Formula; Space group; Theory; Optical birefringence at λ = 1064 nm (provided ħω is below the direct bandgap); Refractive index at 1064 nm (for photon energies below the direct gap)
hexagonal NaReP2; P6_3/mmc, no. 194; r2SCAN+rVV10 with independent particles and G0W0's gap, at 1064 nm; 1.090; 3.91